MnZn3Te4 [P-42m], +0.8% equibiaxial strain in (110)
functional: revM11
calculated band gap: 6.37 eV

Sc3AlC [Cmmm]
functional: GGA-PBEsol
formation energy: -0.55 eV per atom

Na2ScSbSe4 [P2/m]
functional: DFT-LDA
volume: 23.0 Å³ per atom

Sc2SiTe [R-3m]
functional: AM05
remark: without LO-TO splitting
highest zone-center phonon: 320 cm⁻¹